[Sc(C6H5O2)(H2O)6]²⁺(aq), pentagonal bipyramidal, singlet, ligand bound by 1 phenolic O, protonated at phenolic O; ligand, in any protonation state: catecholate by B3LYP-D4/C-PCM with 12 explicit outer waters → mean Sc–O bond length to the ligand's phenol group 1.943 angstrom, mean Sc–O(H2O) bond length 2.249 angstrom, number of H-bonds donated by the solute to the outer waters 10, number of hydrogen bonds accepted from outer-sphere water molecules 3